With r2SCAN0, we obtain for monoclinic YPtF<sub>7</sub> (#14) (remark: without LO-TO splitting) a maximum zone-center phonon frequency (no LO-TO splitting) of 695 1/cm.